DFT results

With r²SCAN, we obtain for the Al$_{\mathrm{Ga}}$–Si$_{\mathrm{Ga}}$ center in β-Ga$_{2}$O$_{3}$ in C2/m, No. 12 (charge +1, at a 6-fold site of Ga and a 4-fold site of Ga, Cs symmetry) a mean Si–O distance (defect Si to 4 O neighbours) of 1.654 Å, a mean Al–O distance (defect Al to 3 O neighbours) of 1.879 Å and a net integrated spin magnetization of 0 μB.